Computed values

Formula	Space group	System	Method	Remark	Result	observed
rhombohedral ordered Sr0.5Ca0.5O	R-3m	+2.4% uniaxial strain along [0001]	r²SCAN	-	volume per atom 15.6 Å^3/atom	-
C16 Zr2Ni	I4/mcm	-	WC	-	D(E) averaged from about 0.2 eV below to about 0.2 eV above EF 1.098 states/eV per atom	-
Al4P2AsN	Pmm2	at 1.5 GPa	GFN1-xTB (tight binding)	-	volume per atom 18.5 Å^3/atom	-
lithiated spinel LiNiO2	-	-	r²SCAN	-	net magnetic moment μ 0.25 μB/atom	-
hexagonal PdFe	P-6m2	-	PBEsol	-	net magnetic moment μ 1.59 μB/atom	PdFe (disordered fcc, Fm-3m): saturation moment per atom = 1.5 μB (298 K, atomically disordered)
rhombohedral ordered Sc0.5Al0.5N	R-3m	+1% biaxial strain in the (0001) plane	PBE	-	me* 0.35 m₀	-
trigonal Hf2MoN3	P-3m1	-	SevenNet-0 (machine-learned potential)	without LO-TO splitting	highest Γ-point phonon frequency 501 cm^-1	-
tetragonal EuRu2GaAs	I4mm	+1.5% biaxial strain in the (001) plane	MACE-MPA-0 (machine-learned potential)	-	strain energy per atom 4.071 meV atom⁻¹; average in-plane stress (tensile positive) 2.286 GPa	-
trigonal HfNbCrN3	P3m1	-	WC	-	D(E) averaged from about 0.2 eV below to about 0.2 eV above EF 0.359 states/eV per atom; spin polarization near the Fermi level -9.00 %; largest atomic spin magnetic moment 2.048 μ_B	-
Au2Ag3Cu3	P4mm	-	LDA	-	formation enthalpy 0.00 eV per atom	-
Ba2HfTiO6	Pmm2	-	LDA	-	unit-cell edge length a 4.052 Å; unit cell dimension b 8.024 Å; c 4.091 Å; mass density 7.453 g cm⁻³; average nearest-neighbor distance ⟨dNN⟩ 2.124 Å	-
AsF5	I4/m	at 2 GPa	PBE+D3(BJ)	-	lowest optical-branch frequency at the BZ center (negative for an imaginary mode) -90.09 cm^-1; relative permittivity εr (electronic contribution, averaged over directions) 2.308; mean long-wavelength refractive index 1.519; ne − no 0.086	-
orthorhombic GeTeO4	Cmmm	at 5 GPa	PBEsol	-	computed Eg (direct) 1.630 eV	-
hexagonal Zr5Sn3	P63/mcm	-	PW91	-	volume per atom 23.1 Å^3/atom	-
tetragonal Mg2CuZnO4	P4/mmm	on the lattice of Mg2CdZnO4	r2SCAN+rVV10	doubtful	spin polarization near the Fermi level -0.28 %	-
tetragonal Sr2RuPbO6	P4/mmm	-	PBEsol	-	D(E) averaged from about 0.2 eV below to about 0.2 eV above EF 0.304 states/eV per atom; spin polarization near the Fermi level -73.50 %	-